According to ωB97M-V//ωB97X-D3(BJ), the gas-phase dissociation SeMeCl⁺ → SeCl⁺ + CH3 (remark: not checked against measurements) has a 0 K dissociation energy of 3.16 eV.

According to ωB97M-V//ωB97X-D3(BJ), the gas-phase dissociation SbOCl2⁻ → SbCl2⁻ + O (remark: not checked against measurements; a ground state's spin is unsure) has a 0 K dissociation energy of 5.08 eV.

According to ωB97M-V//ωB97X-D3(BJ), the gas-phase dissociation GaH(NEtMe)⁺ → GaH⁺ + NEtMe (remark: not checked against measurements) has a 0 K dissociation energy of 3.70 eV.

At the ωB97M-V//ωB97X-D3(BJ) level, the gas-phase dissociation Co(O)H2⁺ (rearranged) → CoH2⁺ (rearranged) + O (remark: not checked against measurements; unsure, as CCSD(T) disagrees; the double hybrid and the other functionals disagree) shows a 0 K dissociation energy of 5.96 eV.

According to ωB97M-V//ωB97X-D3(BJ), Br loss from BCl2Br⁺ to give BCl2⁺ in the gas phase (remark: not checked against measurements) has a 0 K dissociation energy of 0.70 eV.

At the ωB97M-V//ωB97X-D3(BJ) level, the reaction SiCl(OSiH3)⁺(g) → Si(OSiH3)(g) + Cl⁺(g) (remark: not checked against measurements) shows a 0 K dissociation energy of 8.62 eV.

At the ωB97M-V//ωB97X-D3(BJ) level, the gas-phase reaction ZnH(NiPr2)⁻ → Zn(NiPr2) + H⁻ (remark: not checked against measurements; the ion is at best metastable) shows a 0 K dissociation energy of 2.40 eV.

At the ωB97M-V//ωB97X-D3(BJ) level, the gas-phase dissociation GaMe2(NEtMe)⁻ → GaMe2⁻ + NEtMe (remark: not checked against measurements; the ion is at best metastable) shows a 0 K dissociation energy of 2.17 eV.

According to ωB97M-V//ωB97X-D3(BJ), the gas-phase dissociation AsH2(OH)⁺ → AsH(OH)⁺ + H (remark: not checked against measurements) has a 0 K dissociation energy of 1.74 eV.

According to ωB97M-V//ωB97X-D3(BJ), rearranged HfH3(SH)⁺ → HfH2(SH)⁺ + H (gas phase) (remark: not checked against measurements) has a 0 K dissociation energy of 1.59 eV.

At the ωB97M-V//ωB97X-D3(BJ) level, the dissociation of gaseous Pt(CO)2(PH3)⁻ into Pt(CO)(PH3)⁻ and CO (remark: not checked against measurements) shows a 0 K dissociation energy of 1.51 eV.

At the ωB97M-V//ωB97X-D3(BJ) level, cleavage of free Ni(CO)3(OH2)⁺ into Ni(CO)3 and H2O with the charge remaining on Ni(CO)3 (remark: not checked against measurements; far from the other functionals; the double hybrid and the other functionals disagree) shows a 0 K dissociation energy of 0.98 eV.

According to ωB97M-V//ωB97X-D3(BJ), the gas-phase dissociation GaHBr⁺ → GaH + Br⁺ (remark: not checked against measurements) has a 0 K dissociation energy of 6.57 eV.

According to ωB97M-V//ωB97X-D3(BJ), cleavage of free MoCl3(NH2)⁺ into MoCl3 and NH2 with the charge remaining on MoCl3 (remark: not checked against measurements) has a 0 K dissociation energy of 3.97 eV.

According to ωB97M-V//ωB97X-D3(BJ), the unimolecular decomposition InHBr2⁻ → Br + InHBr⁻ in vacuum (remark: not checked against measurements) has a 0 K dissociation energy of 2.87 eV.

According to ωB97M-V//ωB97X-D3(BJ), the gas-phase dissociation Mo(NtBu)2H⁺ → Mo(NtBu)H⁺ + NtBu (remark: not checked against measurements; the double hybrid and the other functionals disagree) has a 0 K dissociation energy of 4.55 eV.